Computed values

r2SCAN with HSE06 band edges predicts that O-site S in α-tellurium dioxide (remark: the host's gap may be too narrow; the carriers probably lie mostly on the host's atoms) has a (0/4+) defect level above the top of the valence band of 1.43 eV, a (0/4+) defect level below the bottom of the conduction band of 2.73 eV, a (2-/0) defect level above the top of the valence band of 3.31 eV and a (2-/0) defect level below the bottom of the conduction band of 0.86 eV.
DD-r2SCAN predicts that N-site As in β-silicon nitride (P6$_{3}$/m) (in its lowest form at each charge) (remark: its two charges lie on unlike sites or axes; not checked against measurements) has a (0/2+) defect level above the top of the valence band of 2.15 eV, a pressure coefficient of the (+2/0) charge transition level with respect to the valence band edge of -7 meV/GPa and a d(E$_{C}$ − E$_{T}$)/dp, +2/0 level of 21 meV/GPa.
HSE gives an adatom of O on free-standing monolayer 1T-HfS2 (remark: the same atoms are lower as another defect; one charge is never the lowest in HSE06 (negative U); such values missed their lab check) a (+/2+) defect level above the top of the valence band of 0.27 eV, a (+/2+) defect level below the bottom of the conduction band of 1.91 eV, a CTL (+2/+1) w.r.t. vacuum of -6.79 eV, a (0/+) defect level above the top of the valence band of 0.03 eV, a (0/+) defect level below the bottom of the conduction band of 2.15 eV and a CTL (+1/0) w.r.t. vacuum of -7.03 eV.
G0W0@r2SCAN + r2SCAN relaxation energies gives Ga-site Ni in corundum-type gallium(III) oxide (remark: less sure for a partly filled d or f shell; the host's gap may be too narrow; not converged with the cell's size; not checked against measurements) a (0/+) defect level above the top of the valence band of 2.15 eV.
dielectric-dependent range-separated hybrid r2SCAN predicts that substitutional carbon on the sulfur sublattice of an unsupported 2H-WS$_{2}$ monolayer at 2% tensile biaxial strain (remark: such values missed their lab check) has a (-/0) defect level above the top of the valence band of 1.59 eV, a (-/0) defect level below the bottom of the conduction band of 0.83 eV and a CTL (0/-1) w.r.t. vacuum of -4.73 eV.
rev-vdW-DF2 gives Te_S point defect in suspended monolayer 1T-SnS$_{2}$ (remark: such values missed their lab check) a (0/2+) defect level above the top of the valence band of -0.12 eV, a (0/2+) defect level below the bottom of the conduction band of 1.60 eV and a CTL (+2/0) w.r.t. vacuum of -7.06 eV.
r2SCAN+rVV10 with HSE06 band edges + a hydrogenic model with r2SCAN's band mass predicts that the F interstitial in γ-indium monoselenide (R3m) (remark: a lower state may be missing) has a (-/0) defect level above the top of the valence band of 0.04 eV and a (-/0) defect level below the bottom of the conduction band of 1.11 eV.
r2SCAN+rVV10 with spin–orbit coupling gives Bi adsorbed on free-standing monolayer 1T-HfSe$_{2}$ (remark: depends on the cell's size; such values missed their lab check) a (-/0) defect level above the top of the valence band of 1.23 eV, a (-/0) defect level below the bottom of the conduction band of -0.44 eV and a CTL (0/-1) w.r.t. vacuum of -4.49 eV.